- reaction Pt(PF3)* → Pt* + PF3* on Si-terminated PtSi(011) (axes b < a < c) precovered with 12.7 Pt per nm², 1.58 nm² cell: optB88-vdW//rev-vdW-DF2 (remark: the same calculation in rev-vdW-DF2 missed its lab check on clean surfaces' barriers; the layer has a lower arrangement that the search missed; the barrier may be far too high, as the path may not begin at the reactant's lowest pose; the surface itself rearranges; counts from the reactant's rearranged layer; the top may be too high, as its layer is in a higher form than the reactant's; the layer is metastable; only an estimate, as no saddle converged) coverage-induced shift of the transition-state energy from its clean-surface value, both relative to the gas phase -1.04 eV
- reaction N2H4* → 2 NH2* on Ru(0001) precovered with 1.9 chd per nm², 1.59 nm² cell, chd: 1,3-cyclohexadiene: r²SCAN+rVV10//rev-vdW-DF2 (remark: the same calculation in rev-vdW-DF2 missed its lab check on clean surfaces' barriers; the clean surface's cell may differ in width) coverage-induced shift of the transition-state energy from its clean-surface value, both relative to the gas phase 0.61 eV
- H loss from adsorbed SiHCl3 to give SiCl3* and H* on the Co/Si termination of CoSi(100) after preadsorption of 8.5 Cl atoms nm⁻², 1.17 nm² cell: rev-vdW-DF2 (remark: this method missed its lab check on clean surfaces' barriers; the layer rearranges into a higher form than its reference, and a lower one may exist; it binds differently on the clean surface; the clean surface's value is doubtful) coverage-induced shift of the transition-state energy from its clean-surface value, both relative to the gas phase 2.74 eV
- the reaction Mo(C6H6)* → Mo(cyclo[CCHCHCHCHCH])* + H* on Si-terminated Mo3Si(110) precovered with 17.7 Si per nm², 1.35 nm² cell: r²SCAN+rVV10//rev-vdW-DF2 (remark: the same calculation in rev-vdW-DF2 missed its lab check on clean surfaces' barriers; the barrier may be far too high, as the path may not begin at the reactant's lowest pose; the surface itself rearranges; the search may have missed a lower arrangement of the layer; the barrier may be too low, as DFT didn't follow the whole path; it binds differently on the clean surface) coverage-induced shift of the transition-state energy from its clean-surface value, both relative to the gas phase 0.12 eV
- CH3OH* → CH3* + OH* step on acac-precovered Ir(111) (1.9 acac nm⁻²), 1.61 nm² cell, acac: acetylacetonate: optB88-vdW//rev-vdW-DF2 (remark: the same calculation in rev-vdW-DF2 missed its lab check on clean surfaces' barriers; the barrier may be too high, as the path starts above the reactants' lowest state; only an estimate, as no saddle converged; the clean surface's cell may differ in width) coverage-induced shift of the transition-state energy from its clean-surface value, both relative to the gas phase -0.24 eV
- RhF6* dissociation to RhF5* + F* on CO/Rh(111) with 7.9 CO species/nm², 1.01 nm² cell: r²SCAN+rVV10//rev-vdW-DF2 (remark: the same calculation in rev-vdW-DF2 missed its lab check on clean surfaces' barriers; the energy of spin polarization is rev-vdW-DF2's; the slab's lower magnetic state isn't used; it binds differently on the clean surface) coverage-induced shift of the transition-state energy from its clean-surface value, both relative to the gas phase 1.50 eV
- dissociation of adsorbed WCl6 into adsorbed WCl5 and Cl on I-covered, Si-terminated tetragonal WSi2(112) (4.8 I nm⁻²), 1.24 nm² cell: rev-vdW-DF2 (remark: this method missed its lab check on clean surfaces' barriers; the saddle has no imaginary mode on a rigid slab; the layer rearranges into a higher form than its reference, and a lower one may exist; it binds differently on the clean surface) coverage-induced shift of the transition-state energy from its clean-surface value, both relative to the gas phase 2.05 eV
- TaBr5(ads) → TaBr4(ads) + Br(ads) on Al-terminated Al3Ta(110), C2H5-precovered at 5.0 nm⁻², 1.4 nm² cell: optB88-vdW//rev-vdW-DF2 (remark: the same calculation in rev-vdW-DF2 missed its lab check on clean surfaces' barriers; the layer rearranges into a higher form than its reference, and a lower one may exist; it binds differently on the clean surface) coverage-induced shift of the transition-state energy from its clean-surface value, both relative to the gas phase 2.17 eV
- reaction Ni(EtCp)2* → Ni(cyclo[C(CHCH3)CHCHCHCH])(EtCp)* + H* on Ni/Si-terminated NiSi(111) precovered with 3.9 CH3 per nm², 1.54 nm² cell: RPBE//rev-vdW-DF2 coverage-induced shift of the transition-state energy from its clean-surface value, both relative to the gas phase 0.98 eV
- step 1,3-cyclohexadiene* → cyclo[CH2CHCHCHCHCH]* + H* on Mo(110) bearing a precoverage of 2.7 CH2CHCH2 per nm², 1.12 nm² cell, chd: 1,3-cyclohexadiene: RPBE//rev-vdW-DF2 (remark: the layer rearranges into a higher form than its reference, and a lower one may exist) coverage-induced shift of the transition-state energy from its clean-surface value, both relative to the gas phase 1.12 eV
- reaction Al(CH3)2Cl* → Al(CH3)Cl* + CH3* on Al/Ni-terminated NiAl(110) precovered with 3.0 Me-amd per nm², 1.64 nm² cell, Me-amd: N,N'-dimethylacetamidinate: rev-vdW-DF2 (remark: this method missed its lab check on clean surfaces' barriers; it binds differently on the clean surface; the clean surface's cell may differ in width) coverage-induced shift of the transition-state energy from its clean-surface value, both relative to the gas phase 1.18 eV
- the reaction Si2H6* → SiH3SiH2* + H* on Si-terminated IrSi(011) (axes b < a < c) precovered with 8.9 Cl per nm², 1.57 nm² cell: optB88-vdW//rev-vdW-DF2 (remark: the same calculation in rev-vdW-DF2 missed its lab check on clean surfaces' barriers; it binds differently on the clean surface) coverage-induced shift of the transition-state energy from its clean-surface value, both relative to the gas phase 0.48 eV
- the reaction AlI3* → AlI2* + I* on Al/Sc-terminated Al3Sc(111) precovered with 2.5 Me-amd per nm², 2.03 nm² cell, Me-amd: N,N'-dimethylacetamidinate: optB88-vdW//rev-vdW-DF2 (remark: the same calculation in rev-vdW-DF2 missed its lab check on clean surfaces' barriers; the clean surface's cell may differ in width) coverage-induced shift of the transition-state energy from its clean-surface value, both relative to the gas phase 0.36 eV
- reaction SiH2I2* → SiHI2* + H* on Ru/Si-terminated CsCl-type RuSi(110) with 3.1 PF3 per nm² preadsorbed, 0.97 nm² cell: rev-vdW-DF2 (remark: this method missed its lab check on clean surfaces' barriers; the clean surface's value is doubtful) coverage-induced shift of the transition-state energy from its clean-surface value, both relative to the gas phase 0.84 eV
- the reaction MoOCl4* → MoCl4* + O* on Si-terminated tetragonal MoSi2(112) precovered with 3.2 N(CH3)2 per nm², 1.24 nm² cell: r²SCAN+rVV10//rev-vdW-DF2 (remark: the same calculation in rev-vdW-DF2 missed its lab check on clean surfaces' barriers; only an estimate, as no saddle converged; the clean surface's value is doubtful) coverage-induced shift of the transition-state energy from its clean-surface value, both relative to the gas phase 0.26 eV
- adsorbed SiH3N(CH3)2 splitting into adsorbed N(CH3)2 and adsorbed SiH3 on the Si-terminated (10-12) facet of TaSi2, precovered with 7.9 CH3 nm⁻², 1.53 nm² cell: RPBE//rev-vdW-DF2 (remark: the layer has a lower arrangement that the search missed; the saddle has no imaginary mode on a rigid slab; the surface itself rearranges; the layer rearranges into a higher form than its reference, and a lower one may exist; it binds differently on the clean surface) coverage-induced shift of the transition-state energy from its clean-surface value, both relative to the gas phase 3.08 eV
- reaction Ti(N(CH3)2)2Cl2* → Ti(N(CH3)2)Cl2* + N(CH3)2* on Si-terminated C54-TiSi2(111) precovered with 3.7 N(CH3)2 per nm², 1.36 nm² cell: optB88-vdW//rev-vdW-DF2 (remark: the same calculation in rev-vdW-DF2 missed its lab check on clean surfaces' barriers; the barrier may be too high, as the path starts above the reactants' lowest state; the layer rearranges into a higher form than its reference, and a lower one may exist; it binds differently on the clean surface) coverage-induced shift of the transition-state energy from its clean-surface value, both relative to the gas phase 3.22 eV
- reaction Co(tmeda)Cl2* → Co(tmeda)Cl* + Cl* on Si-terminated CoSi2(111) precovered with 2.7 N(CH3)2 per nm², 1.49 nm² cell, tmeda: tetramethylethylenediamine: optB88-vdW//rev-vdW-DF2 (remark: the same calculation in rev-vdW-DF2 missed its lab check on clean surfaces' barriers; the clean surface was searched harder than the layer; only an estimate, as no saddle converged; it binds differently on the clean surface) coverage-induced shift of the transition-state energy from its clean-surface value, both relative to the gas phase 0.34 eV
- reaction Cu(hfac)(cod)* → Cu(hfac)* + cod* on Al-terminated θ-CuAl2(001) precovered with 1.6 hfac per nm², 1.83 nm² cell, cod: 1,5-cyclooctadiene, hfac: hexafluoroacetylacetonate: RPBE//rev-vdW-DF2 (remark: the barrier may be far too high, as the path may not begin at the reactant's lowest pose; the surface itself rearranges; the layer rearranges into a higher form than its reference, and a lower one may exist; it binds differently on the clean surface; further bonds break past the saddle) coverage-induced shift of the transition-state energy from its clean-surface value, both relative to the gas phase 1.85 eV
- NbCl5(ads) → NbCl4(ads) + Cl(ads) on Si-terminated NbSi2(10-12), CH3-precovered at 6.5 nm⁻², 1.53 nm² cell: r²SCAN+rVV10//rev-vdW-DF2 (remark: the same calculation in rev-vdW-DF2 missed its lab check on clean surfaces' barriers; the surface itself rearranges; the layer rearranges into a higher form than its reference, and a lower one may exist; may include a further rebuilding of the surface; getting through the layer probably has a higher barrier; it binds differently on the clean surface) coverage-induced shift of the transition-state energy from its clean-surface value, both relative to the gas phase 2.63 eV
- the reaction SiH3CH3* → SiH2CH3* + H* on Si-terminated MnP-type RhSi(011) (axes b < a < c) precovered with 4.4 CH2CHCH2 per nm², 1.58 nm² cell: r²SCAN+rVV10//rev-vdW-DF2 (remark: the same calculation in rev-vdW-DF2 missed its lab check on clean surfaces' barriers; the barrier may be too high, as the path starts above the reactants' lowest state; the saddle is mainly another motion than the bond's breaking; it binds differently on the clean surface) coverage-induced shift of the transition-state energy from its clean-surface value, both relative to the gas phase 0.81 eV